First-principles data

Y2LuGaO (yttrium lutetium gallium oxide) (space group No. 123), at 15 GPa; GGA-PBEsol; lowest q = 0 optical phonon frequency ν_opt (minus sign if imaginary): 116.6 1/cm
Na3Cl2Br (space group P-3m1); GGA-PBEsol; lowest q = 0 optical phonon frequency ν_opt (minus sign if imaginary): 72.59 1/cm
TaSi (tantalum silicide) (space group No. 109), at the lattice parameters of TaAs; HSE; lowest q = 0 optical phonon frequency ν_opt (minus sign if imaginary): 92.68 1/cm
CsRb2AsF6 (space group No. 146); r²SCAN; lowest q = 0 optical phonon frequency ν_opt (minus sign if imaginary): 59.71 1/cm
ordered InAs0.25P0.75 (space group No. 221); PET-OMat-S (machine-learned potential); lowest q = 0 optical phonon frequency ν_opt (minus sign if imaginary): 31.48 1/cm
Sr3CuAg2As3 (space group R32); HSE; lowest q = 0 optical phonon frequency ν_opt (minus sign if imaginary): 68.92 1/cm
CsZn2BO3Cl2 (space group No. 155), biaxially strained by -1.5% in the (0001) plane, cell otherwise fixed; r²SCAN; lowest q = 0 optical phonon frequency ν_opt (minus sign if imaginary): 29.67 1/cm
intermetallic LaSn2 (space group No. 141); DFT-LDA; lowest q = 0 optical phonon frequency ν_opt (minus sign if imaginary): 18.95 1/cm
Zn3SSeTe (space group Cm); r²SCAN; lowest q = 0 optical phonon frequency ν_opt (minus sign if imaginary): 63.26 1/cm
Cd4SnSe5 (cadmium tin selenide) (space group No. 139); PET-OMat-S (machine-learned potential); lowest q = 0 optical phonon frequency ν_opt (minus sign if imaginary): 30.58 1/cm
YLu3Sb2Te2 (space group No. 8); SevenNet-0 (machine-learned potential); lowest q = 0 optical phonon frequency ν_opt (minus sign if imaginary): 38.85 1/cm
Sc4SiSe3 (space group No. 139), -2% axial strain in the [100] direction; GGA-PBEsol; lowest q = 0 optical phonon frequency ν_opt (minus sign if imaginary): 93.77 1/cm
ordered Na0.25Li0.75Cl0.5I0.5 (space group No. 5); r²SCAN; lowest q = 0 optical phonon frequency ν_opt (minus sign if imaginary): 50.13 1/cm; average high-frequency dielectric constant: 2.703; static refractive index n(0) averaged over directions: 1.644
intermetallic NbPt2 (space group No. 71), +1.5% [100]/[001] shear strain; GGA-PBEsol; lowest q = 0 optical phonon frequency ν_opt (minus sign if imaginary): 107.3 1/cm
Sr2PbO4-type cadmium orthostannate, -1.2% equibiaxial strain in (100); r²SCAN; lowest q = 0 optical phonon frequency ν_opt (minus sign if imaginary): 77.18 1/cm
Na2TlNbO4 (sodium thallium niobium oxide) (space group No. 121), -3% equibiaxial strain in (001); AM05; lowest q = 0 optical phonon frequency ν_opt (minus sign if imaginary): 52.79 1/cm; average high-frequency dielectric constant: 3.711; static refractive index n(0) averaged over directions: 1.927; birefringence (ne − no): -0.145
intermetallic NbPt3 (space group No. 221), at the lattice parameters of NbRh3; HSE; lowest q = 0 optical phonon frequency ν_opt (minus sign if imaginary): 135.7 1/cm
Ca2IrCdC (calcium iridium cadmium carbide) (space group No. 123); vdW-DF-cx; lowest q = 0 optical phonon frequency ν_opt (minus sign if imaginary): 19.12 1/cm
LaIBr2 (space group No. 36); optB88-vdW; lowest q = 0 optical phonon frequency ν_opt (minus sign if imaginary): 48.04 1/cm
W2V2CN3 (space group No. 6); PET-MAD-S 1.6 (machine-learned potential); lowest q = 0 optical phonon frequency ν_opt (minus sign if imaginary): 88.02 1/cm
niobium subcarbide (space group No. 164); r²SCAN; lowest q = 0 optical phonon frequency ν_opt (minus sign if imaginary): 157.3 1/cm
RbLiCl2 (space group P4/nmm), +0.8% uniaxial strain along [001]; r²SCAN; lowest q = 0 optical phonon frequency ν_opt (minus sign if imaginary): 40.42 1/cm; average high-frequency dielectric constant: 2.433; static refractive index n(0) averaged over directions: 1.560; birefringence (ne − no): -0.017
CaIn2PbBr6 (calcium indium lead bromide) (space group No. 146), -3% axial strain in the [0001] direction; r²SCAN; lowest q = 0 optical phonon frequency ν_opt (minus sign if imaginary): 30.45 1/cm; average high-frequency dielectric constant: 4.039; static refractive index n(0) averaged over directions: 2.010; birefringence (ne − no): -0.058
Rh2ZnGa (space group P4/mmm); GGA-PBEsol; lowest q = 0 optical phonon frequency ν_opt (minus sign if imaginary): 129.5 1/cm
Be2Si2P3Bi (space group No. 5); GGA-PBEsol; lowest q = 0 optical phonon frequency ν_opt (minus sign if imaginary): 108.4 1/cm
cubic TiS2 (space group Fd-3m), -1.5% biaxial strain in the (110) plane; r²SCAN (remark: doubtful); lowest q = 0 optical phonon frequency ν_opt (minus sign if imaginary): -40.41 1/cm
TiV2C2 (titanium vanadium carbide) (space group No. 166); r²SCAN; lowest q = 0 optical phonon frequency ν_opt (minus sign if imaginary): 157.7 1/cm
La2Ni4ZnGe3 (lanthanum nickel zinc germanide) (space group No. 115); r²SCAN; lowest q = 0 optical phonon frequency ν_opt (minus sign if imaginary): 62.99 1/cm
Ta2PtGa3 (space group R-3m); PET-OMat-S (machine-learned potential); lowest q = 0 optical phonon frequency ν_opt (minus sign if imaginary): -49.03 1/cm
ordered Mg0.5Zn0.5S (space group No. 33), -0.5% equibiaxial strain in (001); r²SCAN; lowest q = 0 optical phonon frequency ν_opt (minus sign if imaginary): 75.16 1/cm; average high-frequency dielectric constant: 4.490; static refractive index n(0) averaged over directions: 2.119
ordered ZnGa0.5Al0.5 (space group No. 12), at 12 GPa; HSE; lowest q = 0 optical phonon frequency ν_opt (minus sign if imaginary): 93.65 1/cm
intermetallic TiCoCuSn (space group No. 216); PET-OMat-S (machine-learned potential); lowest q = 0 optical phonon frequency ν_opt (minus sign if imaginary): 121.9 1/cm